DFT results

Compound & Space group & Theory & Remark & net spin moment [Bohr magnetons per atom] \\
\hline
Na2Mg(CO3)2 & R-3 & r²SCAN & - & 0.00 \\
GaVF$_{6}$ & R$\bar{3}$ & r²SCAN+rVV10 & the magnetic order is undecided & 0.25 \\